crystal, space group, system, theory, remark, result
Sr8AuP5, "I-4, tetragonal", "neutral phosphorus vacancy (site 1 of 2), 28-atom cell", MS1, -, calculated gap between filled and empty levels 0.000 eV
Li2SrSe2, "P-3m1, trigonal", "neutral selenium vacancy, 30-atom cell", PBEsol0, -, calculated gap between filled and empty levels 2.062 eV
SrZrPdTe3, P21/m, "Fe substituting for Pd, 1 in 4", GAM, "doubtful: the moment doesn't fit the electron count, so bands are partly filled on this k-mesh", calculated gap between filled and empty levels 0.000 eV
InGa4Al3Sb8, R3m, "Cd substituting for Ga (site 4 of 4), 1 in 16", HSE06, -, calculated gap between filled and empty levels 0.000 eV
orthorhombic CuGeO3, "Pmma, orthorhombic", "bismuth substituting for germanium, 12.5% Bi", r2SCANh, not the ground state, calculated gap between filled and empty levels 1.181 eV; net spin moment of the cell 7 μB; largest spin moment on one atom 0.730 μB
In4Ga2As5Sb, P1, "neutral In vacancy (site 1 of 4), 24-atom cell", r2SCAN+rVV10, -, calculated gap between filled and empty levels 0.000 eV
LiBaBO3, "P21/c, monoclinic", "zinc substituting for boron, 25% Zn", DD-RSH-CAM, -, calculated gap between filled and empty levels 4.212 eV; net spin moment of the cell 1 μB; largest spin moment on one atom 0.668 μB
β-HgS, F-43m, "As substituting for Hg, 1 in 27", BEEF-vdW, -, calculated gap between filled and empty levels 0.000 eV
Sr2NbN3, C2/c, "Si substituting for N (site 3 of 4), 1 in 12", optB88-vdW, -, calculated gap between filled and empty levels 0.255 eV
MgCu2GeTe4, "I-42m, tetragonal", "mercury substituting for copper, 1 in 10", PBEsol, -, calculated gap between filled and empty levels 0.000 eV
Na2Ba2UO2S4, "P-1, triclinic", "neutral interstitial barium, 44-atom cell", HSE06, -, calculated gap between filled and empty levels 1.565 eV; net spin moment of the cell 2 μB; largest spin moment on one atom 1.099 μB
ordered Na0.5Li0.5SnBr3, "R3, rhombohedral", "neutral bromine vacancy (site 2 of 2), 30-atom cell", GW (G0W0@r2SCAN), -, calculated gap between filled and empty levels 1.512 eV